Computed values

icosahedral boron arsenide (B6As) was studied in r²SCAN+SOC (remark: doubtful: it includes the strain energy of another functional's geometry), where its formation energy from the elements equals -0.21 eV atom⁻¹.